Computed values

crystal & system & method & remark & surface stress f$_{xx}$ (x along the 5.43 Å cell edge, tensile > 0) [N/m] & surface stress component perpendicular to the 5.43 Å axis (positive in tension) [N/m] & magnitude of the shear component of the surface stress along the 5.43 Å axis [N/m] \\
\hline
a free-standing (110) film of 8 cation layers cut from cubic (fluorite, Fm-3m) CeO2 & with 4 H2O taken up on each face per 42 Å² cell & r²SCAN+rVV10 & not checked against measurements & 1.50 & 0.30 & 0.01 \\